Formula  Symmetry  System  Functional  Remark  Result
Pb4Rh2Au2CN  I4/mmm  -  OFR2  doubtful: it includes the strain energy of another functional's geometry  enthalpy of formation 0.36 eV atom⁻¹
Pd₈Zr  I4/mmm  -  r2SCAN  -  enthalpy of formation -0.45 eV atom⁻¹
lithium metaarsenite (LiAsO₂)  P4/nmm  -  RPA@r2SCAN  -  enthalpy of formation -1.43 eV atom⁻¹
YGaIn₄N₆  P3  -  HSE06@PBE  -  calculated Eg^dir 1.585 eV
Te₂BiAsCl₂  Cm  -  rVV10  -  bulk elastic modulus 28 GPa
Ti5SSe5Te4  P3m1  -  r2SCAN+D3(BJ)  -  ρ 5.513 g/cm^3; mean nearest-neighbor separation 2.601 Å; cell parameter a 3.609 Å; lattice constant c 31.43 Å; average Ti-site bond length (6 nearest neighbors) 2.623 Å
MgMnSe2  P-4m2  at 3 GPa  WC  -  highest spin magnetic moment among all atomic sites 4.146 μB
A15 CoV₃  -  uniaxial strain ∥ [001]: -3%  HSE06  -  cell volume per atom 11.9 Å³ per atom
Hf₃SSeTe₄  P3m1  +1.6% biaxial strain parallel to (0001), zero out-of-plane strain  r2SCAN+D3(BJ)  -  DOS within ~0.2 eV of EF 0.111 states/eV per atom; strain energy 5.232 meV/atom; avg. in-plane stress (+ = tension) 1.881 GPa
In₂Mg₃O₆  R3m  -  PBEsol  -  enthalpy of formation -2.14 eV atom⁻¹
BiSrSbB₂O₇  R3  -  r2SCAN  -  me* 0.60 m0
CdSn₄S₄Te  I4/m  -  SG4  -  DOS within ~0.2 eV of EF 0.066 states/eV per atom